Calculated properties

Formula; Symmetry; System; Theory; Remark; He nearest-neighbour distance at the dislocation core (q = 0) [angstrom]; Löwdin atomic charge of He at the dislocation core (defect charge state 0) [e]; Distance of the lowest-energy site from the dislocation core centre, charge state 0 [angstrom]; ΔV/V (Voronoi) of its most favorable site in the clean core (q = 0) [%]
Si; Fd-3m; interstitial He at the perfect screw dislocation, Burgers vector 1/2⟨110⟩, line along ⟨110⟩, core structure: glide set, reconstructed with a double period, one defect per 15.4 Å of line; DFT-r2SCAN; -; 2.68; 0.04; 2.0; 2.8
cubic Ge; Fd-3m, No. 227; interstitial helium atom at a pure-edge Lomer dislocation, Burgers vector 1/2⟨110⟩, line along ⟨110⟩, glide plane (001), core structure: 5/7 ring, one defect per 16.1 Å of line; DFT-r2SCAN; the crystal between the cell's cores is strongly sheared; 2.90; 0.03; 0.0; 5.8